DFT results

Formula & Space group & System & Theory & Remark & Result \\
\hline
Fe$_2$Mn & Fmmm, No. 69 & (001) slab, 11.9 Å thick & GGA-PBEsol & - & ⟨d$_{NN}$⟩ 2.383 Å; vertical distance between the film's topmost and bottommost nuclei 9.818 Å; closest atom–atom distance 2.377 Å \\
AgPtLa$_2$Mg$_4$ & Amm2, No. 38 & (110) slab, 7.8 Å thick & r2SCAN meta-GGA & - & ⟨d$_{NN}$⟩ 2.763 Å; vertical distance between the film's topmost and bottommost nuclei 7.358 Å; closest atom–atom distance 2.584 Å \\
Au4GeO4 & P42/n & - & r2SCAN meta-GGA & doubtful: two programs disagree under PBEsol & ⟨d$_{NN}$⟩ 1.906 Å; lattice parameter along the a axis 7.292 Å; c-axis length 5.333 Å \\
Ga$_2$Ca$_2$Sr & P4/mbm, No. 127 & (100) slab, 12.3 Å thick & GGA-PBEsol & - & ⟨d$_{NN}$⟩ 2.865 Å; vertical distance between the film's topmost and bottommost nuclei 10.42 Å; closest atom–atom distance 2.552 Å \\
SrLiP & P$\bar{6}$m2, No. 187 & (11$\bar{2}$0) slab, 6.4 Å thick & r2SCAN meta-GGA & - & ⟨d$_{NN}$⟩ 2.559 Å; vertical distance between the film's topmost and bottommost nuclei 4.324 Å; closest atom–atom distance 2.324 Å \\
AlAg & - & thin (100)-oriented layer, roughly 9 Å in thickness, a {110} face of the cubic parent, outermost aluminum substituted with gallium & GGA-PBEsol & - & ⟨d$_{NN}$⟩ 2.753 Å; z$_{max}$ − z$_{min}$ of the atomic positions 7.184 Å; nearest-neighbour separation between a substitutional atom and the host film 2.764 Å \\
PtRh$_4$ & I4/m, No. 87 & (110) slab, 8.5 Å thick & r2SCAN meta-GGA & - & ⟨d$_{NN}$⟩ 2.630 Å; vertical distance between the film's topmost and bottommost nuclei 7.448 Å; closest atom–atom distance 2.606 Å \\
Cu$_2$GeSe$_3$ & Cmc2$_1$, No. 36 & (100) slab, 11.7 Å thick & HSE06 hybrid DFT & - & ⟨d$_{NN}$⟩ 2.360 Å; vertical distance between the film's topmost and bottommost nuclei 9.960 Å; closest atom–atom distance 2.321 Å \\
SnLi$_2$O$_3$ & Cmc2$_1$, No. 36 & (100) slab, 5.0 Å thick & GGA-PBEsol & - & ⟨d$_{NN}$⟩ 1.896 Å; vertical distance between the film's topmost and bottommost nuclei 3.400 Å; closest atom–atom distance 1.855 Å \\
Ni$_5$Pt$_2$Fe$_3$ & P4/mmm, No. 123 & (110) slab, 5.5 Å thick & GGA-PBEsol & - & ⟨d$_{NN}$⟩ 2.440 Å; vertical distance between the film's topmost and bottommost nuclei 3.808 Å; closest atom–atom distance 2.386 Å \\
InNi$_2$Sc$_2$ & P4/mbm, No. 127 & (100) slab, 3.5 Å thick & r2SCAN meta-GGA & - & ⟨d$_{NN}$⟩ 2.482 Å; vertical distance between the film's topmost and bottommost nuclei 2.389 Å; closest atom–atom distance 2.463 Å \\
Sr2YCu3O6 & - & (101) film, about 11 Å thick (on the ordered crystal's own axes), with Au for the outermost Cu & GGA-PBEsol & - & ⟨d$_{NN}$⟩ 2.001 Å; z$_{max}$ − z$_{min}$ of the atomic positions 12.72 Å; nearest-neighbour separation between a substitutional atom and the host film 1.948 Å \\
In$_2$Co & Fddd, No. 70 & (100) slab, 5.2 Å thick & r2SCAN meta-GGA & - & ⟨d$_{NN}$⟩ 2.549 Å; vertical distance between the film's topmost and bottommost nuclei 3.907 Å; closest atom–atom distance 2.396 Å \\
Y8Ag2Ga & C2/m & (100) surface, 8.4 Å film & r2SCAN meta-GGA & - & ⟨d$_{NN}$⟩ 2.934 Å; vertical distance between the film's topmost and bottommost nuclei 6.424 Å; closest atom–atom distance 2.776 Å \\
Ir4PtAl5 & P4/mmm & (110) surface, 8.3 Å film & r2SCAN meta-GGA & - & ⟨d$_{NN}$⟩ 2.561 Å; vertical distance between the film's topmost and bottommost nuclei 6.530 Å; closest atom–atom distance 2.519 Å \\
ordered Cs$_{0.5}$Rb$_{0.5}$LaO$_2$ & P$\bar{6}$m2, No. 187 & (11$\bar{2}$0) slab, 7.4 Å thick & HSE06 hybrid DFT & - & ⟨d$_{NN}$⟩ 2.411 Å; vertical distance between the film's topmost and bottommost nuclei 7.358 Å; closest atom–atom distance 2.213 Å \\
SnNi$_2$BaSb & P4/nmm, No. 129 & (100) slab, 9.0 Å thick & r2SCAN meta-GGA & - & ⟨d$_{NN}$⟩ 2.656 Å; vertical distance between the film's topmost and bottommost nuclei 7.129 Å; closest atom–atom distance 2.473 Å \\
Sn$_2$NiAuPd & P3m1, No. 156 & (11$\bar{2}$0) slab, 8.7 Å thick & r2SCAN meta-GGA & - & ⟨d$_{NN}$⟩ 2.604 Å; vertical distance between the film's topmost and bottommost nuclei 7.034 Å; closest atom–atom distance 2.476 Å \\
CoMoNb$_2$ & Fm$\bar{3}$m, No. 225 & (110) slab, 8.8 Å thick & GGA-PBEsol & - & ⟨d$_{NN}$⟩ 2.604 Å; vertical distance between the film's topmost and bottommost nuclei 6.565 Å; closest atom–atom distance 2.507 Å \\
GaNiAg$_2$F$_8$ & Cmmm, No. 65 & (010) slab, 11.1 Å thick & r2SCAN meta-GGA & - & ⟨d$_{NN}$⟩ 1.958 Å; vertical distance between the film's topmost and bottommost nuclei 9.928 Å; closest atom–atom distance 1.880 Å \\
Pb$_2$SO$_4$F$_2$ & C2/c, No. 15 & (001) slab, 4.1 Å thick & HSE06 hybrid DFT & - & ⟨d$_{NN}$⟩ 1.821 Å; vertical distance between the film's topmost and bottommost nuclei 2.166 Å; closest atom–atom distance 1.469 Å \\
RhTa$_8$ & I4/mmm, No. 139 & (100) slab, 9.7 Å thick & r2SCAN meta-GGA & - & ⟨d$_{NN}$⟩ 2.745 Å; vertical distance between the film's topmost and bottommost nuclei 7.822 Å; closest atom–atom distance 2.696 Å \\
AlPd$_2$Sc$_4$ & R$\bar{3}$m, No. 166 & (0001) slab, 22.0 Å thick & r2SCAN meta-GGA & - & ⟨d$_{NN}$⟩ 2.788 Å; vertical distance between the film's topmost and bottommost nuclei 20.53 Å; closest atom–atom distance 2.752 Å \\
VSiTe & P4/nmm & sheet, 3 layers & r²SCAN+D3(BJ) & - & ⟨d$_{NN}$⟩ 2.568 Å; z$_{max}$ − z$_{min}$ of the atomic positions 25.55 Å; mean interlayer spacing ⟨d⟩ 9.596 Å \\